DFT results

1. LaYO2(O2) (P21/m): r²SCAN+rVV10 density 5.79 g/cm³, decomposition energy ΔEd (compound minus competing phases) 93 meV per atom, cohesive energy 6.46 eV atom⁻¹
2. Mg2TiO4 (P4122): HSE06 hybrid DFT theoretical energy band gap 5.31 eV
3. As5Ni6Pb3 (P-3m1): r2SCAN meta-GGA total magnetic moment per atom 0.00 μ_B/atom
4. AlIrTa2O8 (P2), (021) surface: r2SCAN meta-GGA (remark: may be polar) surface energy 1.69 J/m2
5. Si4TcV (Cmmm): r2SCAN meta-GGA total magnetic moment per atom 0.00 μ_B/atom
6. C2ClSc3 (P63/mmc): r2SCAN meta-GGA total magnetic moment per atom 0.00 μ_B/atom
7. Mo4Ni3O15 (P-1): r²SCAN+U+rVV10 total magnetic moment per atom 0.00 μ_B/atom
8. Au3K2Te3 (P-62m): r2SCAN meta-GGA total magnetic moment per atom 0.00 μ_B/atom